DFT results

AsIn$_{7}$PSb$_{5}$ in P1, No. 1, neutral As-on-Sb antisite defect (site 3 of 5), 28 atoms/cell | revPBE0 | computed widest gap near the Fermi level 0.754 eV | computed gap between filled and empty levels 0.754 eV
BiNbO$_{6}$Sr$_{2}$ in R3, No. 146, neutral O self-interstitial, 30 atoms/cell | DFT-HSE06 (remark: doubtful) | computed widest gap near the Fermi level 1.437 eV
Al$_{2}$As$_{3}$Ga in P3m1, No. 156 | rSCAN | computed widest gap near the Fermi level 1.522 eV | computed gap between filled and empty levels 1.522 eV
As$_{4}$Ga$_{7}$P$_{3}$ in R3, No. 146, Se-for-As substitution (site 2 of 2), site fraction 1/8 | DFT-HSE06 | computed widest gap near the Fermi level 1.726 eV | computed gap between filled and empty levels 0.000 eV